formula	case	theory	remark	C_Q(¹⁷O) [MHz]
amorphous InGaZnO4	O atom (bonded to 2 Ga and 1 Zn; 2.81 Å from the defect) at an O vacancy holding one H (charge -1; as H on metal; the missing O was bonded to 1 In, 2 Ga and 1 Zn; nearest metals Ga at 2.0 Å, Zn at 2.0 Å, Ga at 2.2 Å, In at 2.4 Å and Zn at 3.3 Å)	HSE06 on r2SCAN geometries	such values missed their lab check; a learned potential made the glass; it may ionize in a larger cell; metals trap two of the electrons, and in HSE06 such forms are almost never as stable as charge +1	4.59